Calculated properties

formula  symmetry  system  functional  result
tetragonal NbAs  #109  freestanding 2.95-nm-thick (001)-oriented thin film, 20 atomic layers, unlike faces with the top one Nb-terminated, with 8.3 N atoms/nm² adsorbed in an ordered layer on the top face  r2SCAN  vertical distance of nitrogen above the slab's uppermost atom 0.97 Å; shortest N(ads)–Nb interatomic distance 1.99 Å
tetragonal MoSi2  #139  freestanding 2.94-nm-thick (110)-oriented thin film, 13 atomic layers, with 5.6 N atoms/nm² adsorbed in an ordered layer on the top face  r2SCAN  vertical distance of nitrogen above the slab's uppermost atom 0.93 Å; shortest N(ads)–Si interatomic distance 1.72 Å